Computed values

[r2SCAN] NbVAs2 in P21/m, (10-1) surface: work function = 4.68 eV